Computed values

According to Boltzmann equation in the hybrid HSE06, CdGeAsP (I212121) (temperature: 300) has a mean phonon thermal conductivity at 300 K from Boltzmann transport with the HSE06 hybrid functional of 9.31 W/m·K, a lattice contribution to the thermal conductivity at 300 K, minimized over direction (Boltzmann equation, HSE06 hybrid functional) of 8.80 W/m·K, a κ_L anisotropy (max/min) at 300 K from the HSE06 phonon BTE of 1.10, an avg. phonon linewidth/frequency (300 K, BTE, HSE06) of 0.96 % and an off-diagonal fraction κ_OD/κ_L at 300 K from phonon Boltzmann transport at the HSE06 level of 0.63 %.
At the Boltzmann equation in the hybrid HSE06 level, K2MgS2 (Ibam) (temperature: 300) shows a mean phonon thermal conductivity at 300 K from Boltzmann transport with the HSE06 hybrid functional of 1.38 W/m·K, a lattice contribution to the thermal conductivity at 300 K, minimized over direction (Boltzmann equation, HSE06 hybrid functional) of 1.02 W/m·K, a κ_L anisotropy (max/min) at 300 K from the HSE06 phonon BTE of 1.89, an avg. phonon linewidth/frequency (300 K, BTE, HSE06) of 4.08 % and an off-diagonal fraction κ_OD/κ_L at 300 K from phonon Boltzmann transport at the HSE06 level of 15.31 %.
According to Boltzmann equation in the hybrid HSE06, Sr2AlVO6 (Fm-3m) (temperature: 300, grain: 20) has a mean phonon thermal conductivity at 300 K from Boltzmann transport with the HSE06 hybrid functional of 7.12 W/m·K, a lattice contribution to the thermal conductivity at 300 K, minimized over direction (Boltzmann equation, HSE06 hybrid functional) of 7.12 W/m·K, a κ_L anisotropy (max/min) at 300 K from the HSE06 phonon BTE of 1.00, an avg. phonon linewidth/frequency (300 K, BTE, HSE06) of 3.31 %, an off-diagonal fraction κ_OD/κ_L at 300 K from phonon Boltzmann transport at the HSE06 level of 11.85 % and an average lattice thermal conductivity at 300 K for a grain size of 20 nm (HSE06) of 4.2 W/m·K.
At the Boltzmann equation in the hybrid HSE06 level, La4YbSi3O13 (P63) (temperature: 300) shows a mean phonon thermal conductivity at 300 K from Boltzmann transport with the HSE06 hybrid functional of 1.43 W/m·K, a lattice contribution to the thermal conductivity at 300 K, minimized over direction (Boltzmann equation, HSE06 hybrid functional) of 1.30 W/m·K, a κ_L anisotropy (max/min) at 300 K from the HSE06 phonon BTE of 1.30, a mean fractional phonon linewidth ⟨Γ/ω⟩ at T = 300 K from HSE06 of 3.8 % and an off-diagonal fraction κ_OD/κ_L at 300 K from phonon Boltzmann transport at the HSE06 level of 35.06 %.